Calculations on the band of the wag of CH2 bonded to C and N (mixed with the umbrella of CH3 bonded to C; twist of CH2 bonded to C and N; one mode per cell) at the reacting site after the step O-H* + (O)2Hf(NEtMe)2* → (O)3Hf(NEtMe)* + HNEtMe (earlier: Hf(NEtMe)4 binds at O-H and loses NEtMe as HNEtMe, then the grafted group loses NEtMe as HNEtMe to another O-H) on amorphous SiO$_{2}$ with a surface OH density of 4.1 nm⁻² (A$_{cell}$ = 1.5 nm²) with DFT (PBEsol) (remark: such values missed their lab check in r2SCAN+rVV10; one small patch, and a learned potential made the glass; the product may have lower forms) yield a harm. freq. of 1318 cm^-1.